First-principles data

| crystal | case | theory | remark | electric quadrupole coupling constant C_Q of the O-17 nucleus [MHz] |
|---|---|---|---|---|
| amorphous InGaZnO4 of low density (5.24 g/cm³) | O atom (bonded to 2 In and 2 Zn at 1.90 to 2.17 Å), defect-free, quenched sample 6 | r2SCAN with semicore states | such values missed their lab check; a learned potential made the glass | 2.03 |